Calculated properties

## silicon dangling bond with one germanium and two silicon neighbors close to the interface of nitrided SiO2 on Si0.75Ge0.25(110) coherently strained to silicon, depth in Si0.75Ge0.25 = 0.7 Å, relative to interface 1
HSE06 hybrid DFT results
remark: one site in one model; one charge is only metastable; this method failed its lab check on Si and SiC
vertical level above valence band of Si0.75Ge0.25 (charge +1 to 0): 0.14 eV
relaxation energy after the vertical transition (charge +1 to 0): 0.25 eV
vertical level above valence band of Si0.75Ge0.25 (charge 0 to +1): -0.24 eV
relaxation energy after the vertical transition (charge 0 to +1): 0.13 eV
mass-weighted displacement ΔQ between the charge states (+1/0): 2.4 amu^½ Å

## interstitial hydrogen close to the interface of a HfO2/SiO2 bilayer on (001)-oriented Si0.75Ge0.25 biaxially strained to the Si lattice constant, 0.7 Å into the amorphous SiO2 from interface 4, the lower (001) face of Si0.75Ge0.25 against SiO2, bonded to 1 O at charge +1, bonded to 1 Si at charge -1
HSE06 hybrid DFT results
remark: one site in one model; one charge is only metastable; the defect moves or rebonds away from this site; not converged with the cell's size; its depth differs with its charge; this method missed its lab check; includes rebonding
vertical level above valence band of Si0.75Ge0.25 (charge 0 to -1): 0.87 eV
relaxation energy after the vertical transition (charge 0 to -1): 1.73 eV
mass-weighted displacement ΔQ between the charge states (0/-1): 22.2 amu^½ Å

## V_Ge near the interface of a pseudomorphic Si0.75Ge0.25 epilayer on Si(001), depth 0.7 Å in Si0.75Ge0.25 from interface 1, 4 Si nearest neighbours
HSE06 hybrid DFT results
remark: one site in one model; one charge is only metastable; a nearby site is lower; a lower state of another sort isn't counted; this method missed its lab check
vertical level above valence band of Si0.75Ge0.25 (charge +1 to 0): 0.02 eV
relaxation energy after the vertical transition (charge +1 to 0): 0.19 eV
mass-weighted displacement ΔQ between the charge states (+1/0): 4.9 amu^½ Å